Calculated properties

| compound | case | functional | remark | core-level N 1s binding energy (from the vacuum level of the adsorbate-free surface, calibrated to one measured line) [eV] | core-level N 1s binding-energy shift (relative to the substrate's own line) [eV] |
|---|---|---|---|---|---|
| clean β-Si3N4(0001) surface | surface N atom (bonded to H and 2 Si; 0.4 Å below the adsorbate-free surface's top heavy atom; one of 2 alike) beside reacted SiH2(NHtBu)2 (split into C8H19N2Si (on N and Si), H (on Si) and 2 × H (on N)), coverage = 0.67/nm2 | HSE06 ΔSCF on r²SCAN+rVV10 geometries | its lab check passed, but had no case like this; the surface is metastable, as it has a lower form; other products may be lower | 402.89 | 0.23 |